DFT results

Calculations on CsLaCdTe3 [Cmcm, no. 63] with r2SCAN+rVV10 yield a r2SCAN-BTE κl ∥ a at 300 K of 1.35 W/mK, a b-axis lattice thermal conductivity at 300 K from the Boltzmann transport equation with r2SCAN of 0.38 W/mK, a c-axis lattice thermal conductivity at 300 K from the Boltzmann transport equation with r2SCAN of 0.84 W/mK, a MFP below which phonons contribute 50% of κ_lat at 300 K (r²SCAN, BTE) of 13.4 nm, an average LTC at 300 K excluding isotope scattering, from r2SCAN Boltzmann transport calculations of 0.86 W/mK and a τ_4ph⁻¹/τ_tot⁻¹ for heat-carrying modes (r2SCAN-BTE, T = 300 K) of 13.7 %.
Calculations on SrCuAs [P63/mmc, no. 194] with DFT (r2SCAN) yield a r2SCAN-BTE κl ∥ a at 300 K of 6.06 W/mK, a b-axis lattice thermal conductivity at 300 K from the Boltzmann transport equation with r2SCAN of 6.06 W/mK, a c-axis lattice thermal conductivity at 300 K from the Boltzmann transport equation with r2SCAN of 4.20 W/mK, a MFP below which phonons contribute 50% of κ_lat at 300 K (r²SCAN, BTE) of 24.5 nm, an average LTC at 300 K excluding isotope scattering, from r2SCAN Boltzmann transport calculations of 5.49 W/mK and a τ_4ph⁻¹/τ_tot⁻¹ for heat-carrying modes (r2SCAN-BTE, T = 300 K) of 7.2 %.